First-principles data

## bare MgO(100), top Mg atom (originally bonded to 5 O) carrying 1 SCH3 (the surface has 1 H on its O atoms), 1.41 nm² cell
r2SCAN+rVV10 results
Bader charge of the Mg atom: 1.74 e
total Bader charge of the ligands: -0.76 e
outward displacement of the Mg atom: 0.17 Å
length of the Mg atom's shortest bond to the surface: 2.01 Å
number of the Mg atom's remaining bonds to the surface: 5

## 2H-moly disulfide [P6_3/mmc], magnesium replacing molybdenum
r2SCAN+rVV10 results
Bader charge of the Mg atom (defect charge 0): 1.69 e
Bader charge of the Mg atom (defect charge -1): 1.69 e
Bader charge of the Mg atom (defect charge -2): 1.69 e

## (10-14) surface of MgCl2, top Mg atom (originally bonded to 5 Cl) carrying 1 OiPr (the surface has 1 Cl fewer), simulation cell with a 1.56 nm² cross-section parallel to the surface
r2SCAN+rVV10 results
Bader charge of the Mg atom: 1.74 e
total Bader charge of the ligands: -0.89 e
outward displacement of the Mg atom: -0.08 Å
length of the Mg atom's shortest bond to the surface: 2.38 Å
number of the Mg atom's remaining bonds to the surface: 4

## clean (11-20) face of InN, reaction Mg (adatom) + In (top layer) → Mg (top layer) + In (adatom) (incorporation of an adatom), cell cross-section 1.40 nm² parallel to the surface
r2SCAN+rVV10 results
Bader charge of the Mg atom (as an adatom): 1.14 e
Bader charge of the Mg atom (in the top layer): 1.67 e

## elemental silicon, substitutional magnesium dopant
DFT-r2SCAN results
remark: this charge state isn't settled; may be far off, from a poor partition
Bader charge of the Mg atom (defect charge +1): 1.48 e
Bader charge of the Mg atom (defect charge -1): 1.51 e
Bader charge of the Mg atom (defect charge -2): 1.53 e

## MgF2(110), top Mg atom (originally bonded to 5 F) carrying 2 NMe2 (the surface has 2 F fewer), 1.58 nm² cell
r2SCAN+rVV10 results
remark: a state may be metastable
Bader charge of the Mg atom: 1.76 e
total Bader charge of the ligands: -1.65 e
outward displacement of the Mg atom: 0.93 Å
length of the Mg atom's shortest bond to the surface: 2.04 Å
number of the Mg atom's remaining bonds to the surface: 4

## monoclinic tungstia [P2_1/c], magnesium replacing tungsten
DFT-r2SCAN results
remark: this charge state isn't settled
Bader charge of the Mg atom (defect charge +2): 1.77 e
Bader charge of the Mg atom (defect charge +1): 1.77 e
Bader charge of the Mg atom (defect charge -1): 1.78 e
Bader charge of the Mg atom (defect charge -4): 1.77 e

## zinc-blende BP [F-43m], Mg on B's site
DFT-r2SCAN results
remark: this charge state isn't settled
Bader charge of the Mg atom (defect charge +1): 1.58 e

## HfZrO4 [P21], interstitial Mg, an ordered alloy
DFT-r2SCAN results
Bader charge of the Mg atom (defect charge +2): 1.72 e
Bader charge of the Mg atom (defect charge 0): 1.70 e

## α-Ga2O3 [R-3c], Mg on Ga's site
DFT-r2SCAN results
Bader charge of the Mg atom (defect charge +1): 1.75 e
Bader charge of the Mg atom (defect charge -1): 1.75 e

## AlSb [F-43m], Mg on Al's site
r2SCAN+rVV10 results
Bader charge of the Mg atom (defect charge -1): 1.55 e

## In3AlAs4 [P-43m], Mg on Al's site, an ordered alloy
r2SCAN+rVV10 results
Bader charge of the Mg atom (defect charge -1): 1.59 e